hexagonal In1 Y3(20-21) surface (P6_3/mmc, hexagonal)
functional: r²SCAN
electron work function: 3.30 eV

tetragonal Hf5 Si4(101) surface (P4_12_12, tetragonal)
functional: r²SCAN
electron work function: 4.47 eV

CeRh3B (Pm-3m), (111) surface
functional: r²SCAN+rVV10
electron work function: 4.25 eV

tetragonal Fe2 Pt1(103) surface (I4/mmm, tetragonal)
functional: r²SCAN
electron work function: 4.76 eV

tetragonal Pt4 Rh4 V1(110) surface (I4/mmm, tetragonal)
functional: r²SCAN
electron work function: 5.14 eV

hexagonal Ru2 Zr1(21-30) surface (P6_3/mmc, hexagonal)
functional: r²SCAN
electron work function: 4.02 eV

alpha-Sn (Fd-3m), (111) surface
functional: r²SCAN+rVV10
electron work function: 4.59 eV
observed: Sn (I41/amd): work function 4.38 eV (clean surface in vacuum)

orthorhombic Ge6 Y5(111) surface (Cmmm, orthorhombic)
functional: r²SCAN
electron work function: 3.76 eV

hexagonal ThSi2 (thorium disilicide) (P6/mmm, hexagonal), (21-30)-oriented surface
functional: r²SCAN
electron work function: 3.89 eV

cubic Nb1 Ru2 Sc1(221) surface (Fm-3m, cubic)
functional: r²SCAN+rVV10
electron work function: 3.84 eV

orthorhombic Dy1 Mn1 Os1(110) surface (Imma, orthorhombic)
functional: r²SCAN
electron work function: 3.54 eV

CaMgTl (Pnma), (112) surface
functional: r²SCAN+rVV10
electron work function: 3.57 eV

monoclinic Mo1 Ti3 V1(10-2) surface (P2_1/m, monoclinic)
functional: r²SCAN
electron work function: 3.75 eV

tetragonal Ni2 Si2 Th1(112) surface (P4/nmm, tetragonal), no spin
functional: r²SCAN
electron work function: 3.78 eV

Nb2C (Pnma), (211) surface
functional: r²SCAN+rVV10
electron work function: 4.40 eV

312 MAX phase Hf3SnC2(10-10) surface
functional: r²SCAN
electron work function: 3.64 eV

hexagonal B1 Lu1 Pt2(11-22) surface (P6_222, hexagonal)
functional: r²SCAN
electron work function: 4.34 eV

orthorhombic C2 Ga1 Hf4(023) surface (Cmcm, orthorhombic)
functional: r²SCAN
electron work function: 3.65 eV

Ti6ON2 (P42/mnm), (103) surface
functional: r²SCAN+rVV10
electron work function: 3.21 eV

orthorhombic Al2 Ba1 Ca2 Si2(112) surface (Immm, orthorhombic)
functional: r²SCAN
electron work function: 3.35 eV

orthorhombic Ca2 In1 N1(041) surface (Cmcm, orthorhombic)
functional: LDA
electron work function: 3.17 eV

tetragonal Mn3 Pt12 Ta1(114) surface (P4/mmm, tetragonal)
functional: r²SCAN
electron work function: 5.19 eV

cubic Ni1 Sc1(211) surface (Pm-3m, cubic), no spin
functional: PBEsol
electron work function: 3.33 eV

orthorhombic B2 Ru2 Th1(110) surface (Fddd, orthorhombic)
functional: r²SCAN
electron work function: 4.40 eV

A15 triniobium aluminide(111) surface (Pm-3n, cubic)
functional: r²SCAN
electron work function: 3.85 eV

rhombohedral C1 N3 Zr4(01-15) surface (R-3m, rhombohedral)
functional: r²SCAN
electron work function: 2.98 eV

hexagonal Cd3 Gd1(11-20) surface (P6_3/mmc, hexagonal)
functional: r²SCAN
electron work function: 4.05 eV

cubic Ag1 Hg1 Y2(111) surface (Fm-3m, cubic)
functional: r²SCAN
electron work function: 3.04 eV

tetragonal Hf5 Hg3(112) surface (I4/mcm, tetragonal)
functional: r²SCAN
electron work function: 3.88 eV

Sc2AsTe (R-3m), (10-14) surface
functional: r²SCAN
electron work function: 3.47 eV

A15 Ta3Sn(221) surface
functional: r²SCAN+rVV10
electron work function: 4.13 eV

UVC2 (Pnma), (103) surface
functional: r²SCAN
electron work function: 3.64 eV